Formula, Symmetry, Case, Functional, Remark, Result
Pt2Pb5 intermetallic, "R-3m, #166", -, HSE06, -, mean density of states in a window of roughly ±0.2 eV centred on EF 0.482 states/eV per atom; GH 19.00 GPa; aggregate Young's modulus Y (VRH) 52.07 GPa; stiffness matrix element C11 94.64 GPa; stiffness matrix element C12 54.79 GPa; stiffness matrix element C13 57.61 GPa
thallium copper oxide TlCuO2, "P63/mmc, #194", "(0001)-plane biaxial strain: +3%, cell clamped out of plane", r2SCAN, "doubtful: the average over energy may be far from the value at the Fermi level itself, and can even change the other way", mean density of states in a window of roughly ±0.2 eV centred on EF 0.678 states/eV per atom
lutetium scandium germanide Lu3ScGe4, "Cm, #8", "(010)-plane biaxial strain: +2%, cell clamped out of plane", r2SCAN, -, mean density of states in a window of roughly ±0.2 eV centred on EF 0.420 states/eV per atom; mean in-plane normal stress in the tension-positive convention 4.179 GPa
Ta2Co3Ag2, R3m, -, r2SCAN, -, mean density of states in a window of roughly ±0.2 eV centred on EF 0.776 states/eV per atom; degree of spin polarisation around EF -27.36 %; largest local spin magnetic moment μ_spin 2.088 μ_B
Mn2FePtCo2 intermetallic, "P4mm, #99", -, r2SCAN, doubtful, mean density of states in a window of roughly ±0.2 eV centred on EF 0.765 states/eV per atom; degree of spin polarisation around EF -10.99 %; largest local spin magnetic moment μ_spin 3.722 μ_B
Mo3Ga2 intermetallic, "P4/mbm, #127", lattice parameters set to Mo3Al2 values, SOGGA11, -, mean density of states in a window of roughly ±0.2 eV centred on EF 0.752 states/eV per atom
TiPt3 intermetallic, "Pmmn, #59", -, PBEsol, -, mean density of states in a window of roughly ±0.2 eV centred on EF 0.430 states/eV per atom
BaCa2Hg4, Immm, -, MGGAC, -, mean density of states in a window of roughly ±0.2 eV centred on EF 0.729 states/eV per atom
copper selenide Cu3Se2, "R32, #155", -, SCAN+rVV10, -, mean density of states in a window of roughly ±0.2 eV centred on EF 0.830 states/eV per atom
YTiAu6 intermetallic, "Pmm2, #25", -, WC, -, mean density of states in a window of roughly ±0.2 eV centred on EF 0.526 states/eV per atom
Pt2Ni3Al5 intermetallic, "C2/m, #12", ε_biax = +3% in the (001) plane, PBEsol, -, mean density of states in a window of roughly ±0.2 eV centred on EF 0.393 states/eV per atom; total energy per atom referenced to zero strain 21.45 meV/atom; mean in-plane normal stress in the tension-positive convention 8.537 GPa
cobalt nickel silicide CoNi2Si4, "R-3m, #166", lattice parameters set to PtNi2Si4 values, LDA, -, mean density of states in a window of roughly ±0.2 eV centred on EF 0.416 states/eV per atom